cubic BN (F-43m) with C at 3.12% of the B positions and a dopant density of 2.7 × 10²¹ /cm³, periodic array of neutral dopants, at the undoped r2SCAN lattice, site symmetry 3m, no spin-orbit coupling by LAK on r2SCAN geometries (remark: not checked against measurements; the valence band edge is ill-defined) => theoretical mean energy of the majority-spin C p level in the gap (above the valence band edge) 3.52 eV, theoretical bottom of the majority-spin C p level in the gap (above the valence band edge) 3.27 eV, theoretical top of the majority-spin C p level in the gap (above the valence band edge) 3.64 eV, filling of the majority-spin C p level in the gap 100 %, share on C of the majority-spin C p level in the gap 46 %